{"compound": "BiScO3", "space_group": "Pm-3m, No. 221", "system": "at 5 GPa", "method": "HSEsol", "computed minimum vertical band gap [eV]": 2.217}
{"compound": "Hf3ZrO8", "space_group": "P2/m, No. 10", "method": "r2SCAN", "computed minimum vertical band gap [eV]": 4.279}
{"compound": "WSSe", "system": "2D sheet", "method": "PBEsol", "computed minimum vertical band gap [eV]": 1.831}
{"compound": "SnO2", "space_group": "P4_2/nmc, No. 137", "method": "HSE06", "computed minimum vertical band gap [eV]": 2.348, "measured": "SnO2 (P42/mnm): band gap = 3.6 eV (bulk)"}
{"compound": "ScGaAl2N4", "space_group": "P3m1, No. 156", "system": "(0001) in-plane biaxial strain of +1.5%", "method": "PBE0", "computed minimum vertical band gap [eV]": 5.067}
{"compound": "CsTlBrF2", "space_group": "Imm2", "system": "+2% uniaxial strain along [001]", "method": "PBE", "computed minimum vertical band gap [eV]": 2.442}
{"compound": "Sc2GaAlO6", "space_group": "P-6m2, No. 187", "system": "(0001) in-plane biaxial strain of -1.2%", "method": "HSE06", "computed minimum vertical band gap [eV]": 5.184}
{"compound": "NbFeSb", "space_group": "F-43m, No. 216", "method": "GW (G0W0@PBE)", "computed minimum vertical band gap [eV]": 0.624}